Computed values

## Co6Fe5Pb [Immm]
MACE-MPA-0 (machine-learned potential) results
Hill shear modulus: 79.12 GPa
Young's modulus (Voigt–Reuss–Hill average): 208.7 GPa
Poisson's ratio (Voigt–Reuss–Hill average): 0.319
longitudinal wave velocity of the polycrystalline aggregate: 5.662 km s⁻¹
aggregate shear-wave velocity VS: 2.920 km s⁻¹
Debye temperature derived from elastic moduli: 419.1 K

## CCd2Ti6 [Fm-3m]
DFT (r2SCAN) results
formation energy from the elements: -0.25 eV/atom

## O6ThTiZr [Cm], [100] axis strained uniaxially by -1.6%
DFT (r2SCAN) results
volume: 13.8 Å^3/atom

## digallium pentatelluride [I4/m], [100] axis strained uniaxially by +3%
DFT-PBEsol results
volume: 30.9 Å^3/atom

## MgN5Sn4 [Immm]
hybrid DFT (HSE06) results
electronic density of states near the Fermi level (within about 0.2 eV): 0.130 states/eV per atom

## AuMgZr [P4/nmm]
DFT (r2SCAN) results
stiffness matrix element C33: 78.06 GPa
stiffness matrix element C44: 67.44 GPa
Poisson's ratio (Voigt–Reuss–Hill average): 0.269
longitudinal wave velocity of the polycrystalline aggregate: 3.902 km s⁻¹
aggregate shear-wave velocity VS: 2.193 km s⁻¹
Debye temperature derived from elastic moduli: 267.0 K

## MnNiZn6 [I4/mmm], at 6 gigapascals
DFT (r2SCAN) results
volume: 12.6 Å^3/atom

## RuTa7 [Im-3m]
DFT-PBEsol results
lowest zone-center optical phonon frequency (negative if imaginary): 88.96 1/cm